First-principles data

HSE06+D3 gives TlAg2GaSe4 in I-4, tetragonal a formation energy of -0.37 eV per atom.